First-principles data

Q: What does PBEsol give for randomly located hydrogen interstitial defects (H_i) in rhodium (Fm-3m, No. 225) (N_defects/N_sites = 12.0/100)?
A: The typical nearest-neighbor distance d(H–H) is 2.70 Å, the typical interatomic distance from hydrogen to the closest rhodium atom is 1.92 Å and the typical nearest-neighbor distance d(Rh–Rh) is 2.65 Å.

Q: What does HSE06 give for an O vacancy with added 2 H near the interface of orthorhombic Hf0.5Zr0.5O2(100) on amorphous SiO2 (0.3 Å beyond interface 1, inside orthorhombic Hf0.5Zr0.5O2) (remark: one site in one model; the passivant doesn't stay bonded at the defect; this method missed its lab check)?
A: The isotropic hyperfine coupling constant A_iso of the 91Zr nucleus with the most spin density, charge state +3 is 23.6 MHz.